{"formula": "HfTi2P4", "sg": "Immm", "xc": "r²SCAN", "remark": "without LO-TO splitting", "highest Γ-point phonon frequency [1/cm]": 392}
{"formula": "CrOCl", "case": "sheet, +1% uniaxial strain in its plane, at right angles to a shortest lattice vector", "xc": "HSE06", "largest local magnetic moment (spin contribution) [μ_B]": 2.913}
{"formula": "Ga4AlAsN6", "sg": "R3", "xc": "PBEsol", "effective mass of electrons [m0]": 0.30}
{"formula": "Ca5Ag4Al", "sg": "P4/mmm", "xc": "PBEsol", "formation energy per atom [eV atom⁻¹]": -0.26}